Calculated properties

| Compound | Space group | Functional | Result |
|---|---|---|---|
| orthorhombic perovskite neodymium scandate | - | DFT-r2SCAN | rms vibrational amplitude of Nd in the a direction at 298 K 0.066 Å; r.m.s. amplitude of vibration of neodymium parallel to the b axis at 298 K 0.072 Å; root-mean-square displacement of neodymium along the c axis at 298 K 0.070 Å; rms vibrational amplitude of Sc in the a direction at 298 K 0.061 Å; r.m.s. amplitude of vibration of scandium parallel to the b axis at 298 K 0.061 Å; root-mean-square displacement of scandium along the c axis at 298 K 0.062 Å |
| Sr3ScCrO6 | R-3c | r²SCAN+U | root-mean-square displacement of oxygen along the c axis at 298 K 0.073 Å; root mean square atomic displacement (O, ⊥ c, 298 K) 0.081 Å |